GeSiCSn [No. 160] | rev-vdW-DF2 | formation energy from the elements: 0.20 eV/atom